DFT results

According to PBE+D3, HP3-SiS2(1 1 0) (12.0 Å slab) has an E_vac − E_CBM of 4.14 eV.
According to PBE+D3(BJ), a two-dimensional crystal of Janus SnSSe (number of layers: 3) (remark: doubtful) has an E_vac − E_CBM of 5.04 eV.